ωB97M-V/SMD//B3LYP-D4 gives B–O bond cleavage in B(OH)2-OSi(OH)3 (a borosilicate glass cluster model) by HF in aqueous solution (associative attack at 1 molar etchant, with 2 more water molecules included explicitly) (remark: this method missed its lab check) a Gibbs free energy of association of the separated reactants into the reactant complex at 25 °C of 20.6 kJ/mol, a Gibbs free energy difference ΔG at 25 °C of transition state 1 (B-F formation accompanied by H transfer) with respect to the sum of the isolated reactants of 57.7 kJ/mol, a G(first intermediate, adduct) − G(separated reactants) at 25 °C of 28.7 kJ/mol, a G(INT2, adduct) − G(separated reactants) at 25 °C of 33.7 kJ/mol, a TS3 free energy vs. free reactants (B-O bond rupture, 25 °C) of 43.5 kJ/mol and a Gibbs free energy of the product complex relative to the separated reactants at 25 °C of 13.3 kJ/mol. LC-ωPBE-D3(BJ)/SMD//B3LYP-D4 predicts that H3PO4-mediated Sc–O bond scission in the Sc2O3 model cluster Sc(OH)F(H2O)-OSc(OH)2(H2O) in water (3 additional explicit H₂O, etchant at 1 mol L⁻¹, path starting with binding of the new group at the metal center) (remark: this method missed its lab check; includes the metal's uptake of water; the metal may hold too few waters; forms with a further bridge, which can be much lower, were left out) has a Gibbs free energy of association of the separated reactants into the reactant complex at 25 °C of -121.0 kJ/mol, a G_rel of the 1st TS (forming Sc–O bond, 25 °C, zero at separated reactants) of -110.4 kJ/mol, a ΔG for forming the first intermediate, with the bond unbroken and a new non-water ligand on the metal, from the separate reactants at 25 °C of -152.1 kJ/mol, a relative free energy of TS2 at 25 °C (Sc-O bond formation, separated reactants taken as zero) of -128.2 kJ/mol and a Gibbs free energy change at 25 °C from the separated reactants to the second intermediate, with the bond intact and a new non-water ligand on the metal center of -151.1 kJ/mol. ωB97M-V/SMD//B3LYP-D4 gives the aqueous cleavage of the Si-H bond of Si(SiH3)(OH)2-H (a cluster model of silicon) by OH⁻ with N(CH3)4⁺ (3 further explicit waters, etchant at 1 mol/L, its parts already together, associative path) (remark: this method missed its lab check) a Gibbs free energy of association of the separated reactants into the reactant complex at 25 °C of -15.9 kJ/mol, a ΔG of the adduct intermediate with respect to the separate reactants at 25 °C of 3.7 kJ/mol, a ΔG‡ of TS2 (Si–H scission with H transfer, 25 °C) measured from the separated reactants of 26.1 kJ/mol and a Gibbs free energy of the product complex relative to the separated reactants at 25 °C of -109.5 kJ/mol. r2SCAN-D4/SMD//B3LYP-D4 predicts that F⁻-induced Ti–O bond scission in the TiO2 model cluster TiF3-OTi(OH)3 in water (3 additional explicit H₂O, etchant at 1 mol L⁻¹, path starting with binding of the new group at the metal center) (remark: this method missed its lab check; includes the metal's uptake of water; the metal may hold too few waters; forms with a further bridge, which can be much lower, were left out) has a Gibbs free energy of association of the separated reactants into the reactant complex at 25 °C of -48.5 kJ/mol and a Gibbs free energy difference ΔG at 25 °C of transition state 1 (Ti-F formation accompanied by H transfer) with respect to the sum of the isolated reactants of -27.7 kJ/mol. r2SCAN-D4/SMD//B3LYP-D4 predicts that the aqueous cleavage of the Si-O bond of Si(OH)3-OSO2OH (a cluster model of SiO2 in sulfuric acid) by H2PO4⁻ (associative attack at 1 molar etchant, with 3 more water molecules included explicitly) (remark: this method missed its lab check) has a Gibbs free energy of association of the separated reactants into the reactant complex at 25 °C of -71.1 kJ/mol, a G_rel of the 1st TS (forming Si–O bond, 25 °C, zero at separated reactants) of -41.2 kJ/mol, a ΔG of the adduct intermediate with respect to the separate reactants at 25 °C of -60.2 kJ/mol, a Gibbs energy of the Si–O cleavage transition state (TS2) at 25 °C measured from the reactants at infinite separation of -47.1 kJ/mol and a Gibbs free energy of the product complex relative to the separated reactants at 25 °C of -96.8 kJ/mol. r2SCAN-D4/SMD//B3LYP-D4 gives the aqueous oxidation of the Si-H bond of SiH(NH2)2-H (a cluster model of hydrogen-rich nitride or polysilazane) by peracetic acid (explicit solvation by 3 extra waters, 1 molar etchant, oxidation in more than one elementary step) (remark: this method missed its lab check) a Gibbs free energy of association of the separated reactants into the reactant complex at 25 °C of 19.5 kJ/mol, a ΔG of the adduct intermediate with respect to the separate reactants at 25 °C of -30.5 kJ/mol, a relative Gibbs energy of TS2 at 25 °C (forming H–O, breaking Si–H and O–O, separated reactants = 0) of -16.8 kJ/mol and a Gibbs free energy of the product complex relative to the separated reactants at 25 °C of -507.7 kJ/mol. PBE0-D3(BJ)/SMD//B3LYP-D4 predicts that the aqueous reaction in which H2O2, its O-O bond kept, cleaves the Ge-O bond of Ge(OH)F2-OSiH3, a model cluster of the oxide of SiGe (associative attack at 1 molar etchant, with 3 more water molecules included explicitly) (remark: this method missed its lab check) has a Gibbs free energy of association of the separated reactants into the reactant complex at 25 °C of 19.2 kJ/mol, a G(first intermediate, adduct) − G(separated reactants) at 25 °C of 11.9 kJ/mol, a G(INT2, adduct) − G(separated reactants) at 25 °C of 11.2 kJ/mol, a TS3 free energy referenced to the free reactants (Ge-O bond making, 25 °C) of 32.5 kJ/mol, a free energy of adduct intermediate IM3 with respect to the isolated reactants at 25 °C of 20.1 kJ/mol and a ΔG(TS4) vs. separated reactants (H transfer, 25 °C) of 28.5 kJ/mol. ωB97M-V/C-PCM//B3LYP-D4 predicts that Si–N bond cleavage in the silicon oxynitride cluster model Si(OSiH3)2(OH)-NHSiH3 by HF in aqueous solution (associative attack at 1 molar etchant, with 3 more water molecules included explicitly) (remark: this method missed its lab check) has a Gibbs free energy of association of the separated reactants into the reactant complex at 25 °C of 21.7 kJ/mol. LC-ωPBE-D3(BJ)/SMD//B3LYP-D4 predicts that the aqueous reaction Si(OH)3-N(SiH3)2 + HF + H3O⁺ (Si–N cleavage, silicon nitride cluster model) (reactants plus 3 explicit H2O, preformed etchant complex conc. 1 M, associative mechanism) (remark: this method missed its lab check) has a Gibbs free energy of association of the separated reactants into the reactant complex at 25 °C of 18.0 kJ/mol. ωB97M-V/SMD//B3LYP-D4 predicts that H3PO4-mediated Si–O bond scission in the SiO2 model cluster Si(OH)3-OSi(OSiH3)3 in water (associative attack at 1 molar etchant, with 3 more water molecules included explicitly) (remark: this method missed its lab check) has a Gibbs free energy of association of the separated reactants into the reactant complex at 25 °C of 17.4 kJ/mol, a G_rel of the 1st TS (forming Si–O bond, 25 °C, zero at separated reactants) of 52.3 kJ/mol, a G(first intermediate, adduct) − G(separated reactants) at 25 °C of 51.0 kJ/mol, a ΔG‡(TS2, H transfer) measured from the separated reactants at 25 °C of 61.9 kJ/mol, a G(INT2, adduct) − G(separated reactants) at 25 °C of 59.7 kJ/mol and a TS3 free energy vs. free reactants (Si-O bond rupture, 25 °C) of 64.2 kJ/mol. LC-ωPBE-D3(BJ)/SMD//B3LYP-D4 gives H3PO4-promoted hydrolysis by water of the Si-O bond of a Si(CH2Cl)(CH3)2-OSiH3 model cluster (silylated oxide or low-k film), aqueous (3 additional explicit water molecules, 1 M etchant, direct pathway without adduct formation) (remark: this method missed its lab check) a Gibbs free energy of association of the separated reactants into the reactant complex at 25 °C of 19.7 kJ/mol, a Gibbs free energy of the transition state (Si–O formation, Si–O cleavage and 4 H transfers) relative to the separated reactants at 25 °C of 102.8 kJ/mol and a Gibbs free energy of the product complex relative to the separated reactants at 25 °C of 34.3 kJ/mol. r2SCAN-D4/SMD//B3LYP-D4 gives aqueous PAA/HF oxidation of the Si-H bond, with Si(SiH3)F2-H as a cluster model of silicon (stepwise oxidation by 1 molar preassociated etchant with 3 added explicit waters) (remark: this method missed its lab check) a Gibbs free energy of association of the separated reactants into the reactant complex at 25 °C of 21.6 kJ/mol, a ΔG of the adduct intermediate with respect to the separate reactants at 25 °C of 24.6 kJ/mol, a Gibbs energy at 25 °C of the second activated complex (formation of H–O, scission of Si–H and O–O, transfer of hydrogen) taking the separated reactants as zero of 26.9 kJ/mol and a Gibbs free energy of the product complex relative to the separated reactants at 25 °C of -439.8 kJ/mol. ωB97M-V/C-PCM//B3LYP-D4 predicts that the aqueous cleavage of the Si-O bond of Si(GeH3)3-OH (a cluster model of SiGe) by HF2⁻ (3 further explicit waters, etchant at 1 mol/L, associative path) (remark: this method missed its lab check) has a Gibbs free energy of association of the separated reactants into the reactant complex at 25 °C of 24.8 kJ/mol, a G_rel of the 1st TS (Si–F formation with 2-fold H transfer, 25 °C, separated reactants as reference) of 53.5 kJ/mol, a ΔG of the adduct intermediate with respect to the separate reactants at 25 °C of 32.8 kJ/mol and a Gibbs free energy of the product complex relative to the separated reactants at 25 °C of 3.1 kJ/mol. DLPNO-CCSD(T)/CBS//B3LYP-D4 plus ωB97M-V/SMD solvation gives the Si-Si cleavage reaction between F⁻(aq) and the Si(SiH3)F2-SiH3 cluster model of silicon (associative attack at 1 molar etchant, with 4 more water molecules included explicitly) (remark: this method missed its lab check) a Gibbs free energy of association of the separated reactants into the reactant complex at 25 °C of 31.0 kJ/mol, a G(first intermediate, adduct) − G(separated reactants) at 25 °C of -5.5 kJ/mol, a relative Gibbs energy ΔG of INT2 (bond cleaved, incoming group bound to the central atom, 25 °C, separated reactants as zero) of 49.5 kJ/mol, a ΔG‡(TS3) relative to separated reactants (Si–O formation + 2 H transfers, 25 °C) of 60.7 kJ/mol and a Gibbs free energy of the product complex relative to the separated reactants at 25 °C of -128.3 kJ/mol. PBE0-D3(BJ)/SMD//B3LYP-D4 predicts that the aqueous cleavage of the Si-B bond of SiH2(OH)-BH3⁻ (a cluster model of boron-doped silicon) by HF2⁻ with NH4⁺ (3 additional explicit water molecules, 1 M preassociated etchant, direct pathway without adduct formation) (remark: this method missed its lab check) has a Gibbs free energy of association of the separated reactants into the reactant complex at 25 °C of 16.8 kJ/mol, a TS1 Gibbs energy minus the sum of the isolated reactant Gibbs energies (H transfer, T = 25 °C) of 83.4 kJ/mol, a Gibbs energy change on forming the intermediate (bond not yet broken) from the isolated reactants at 25 °C of 38.9 kJ/mol and a Gibbs free energy of the product complex relative to the separated reactants at 25 °C of -79.9 kJ/mol. ωB97M-V/C-PCM//B3LYP-D4 gives F⁻-induced Sn–O bond scission in the SnO model cluster Sn(OH)-OSnOH in water (3 additional explicit H₂O, etchant at 1 mol L⁻¹, path starting with binding of the new group at the metal center) (remark: this method missed its lab check; includes the metal's uptake of water; the metal may hold too few waters; forms with a further bridge, which can be much lower, were left out) a Gibbs free energy of association of the separated reactants into the reactant complex at 25 °C of -76.4 kJ/mol, a G_rel of the 1st TS (forming Sn–F bond, 25 °C, zero at separated reactants) of -58.8 kJ/mol, a Gibbs energy with respect to the infinitely separated reactants of the intermediate with the bond intact and a new group other than water coordinated to the metal at 25 °C of -102.7 kJ/mol, a Gibbs energy of the Sn–O cleavage transition state (TS2) at 25 °C measured from the reactants at infinite separation of -81.2 kJ/mol and a Gibbs free energy of the product complex relative to the separated reactants at 25 °C of -80.9 kJ/mol.